Calculated properties

TlSe-type InGaSe2 in I4/mcm, -1.5% biaxial strain in the (100) plane by LDA -> cell volume per atom 23.4 Å³ per atom
tetragonal ReWMo2O12 in I4mm, #107, uniaxial strain ∥ [001]: +1.2% by MACE-MPA-0 (machine-learned potential) -> cell volume per atom 14.5 Å³ per atom
monoclinic HfCl4 in P2/c, #13, uniaxial strain ∥ [001]: -2% by optB88-vdW -> electron band mass 2.49 m0
monoclinic ordered RbCsSe1.5S1.5 in Cm, #8 by PW91 (remark: doubtful) -> direction-averaged hole mass m_h (harmonic mean) 3.327 m0